First-principles data

| compound | symmetry | system | functional | distance between Mn and its 4 nearest As neighbours [angstrom] | longitudinal force constant ΦL(Mn–As) for the 4 As atoms nearest to Mn [eV/Å²] |
|---|---|---|---|---|---|
| zinc-blende GaAs | F-43m | Mn on Ga's site, charge -1, 5 unpaired electrons | PBEsol | 2.44 | 5.8 |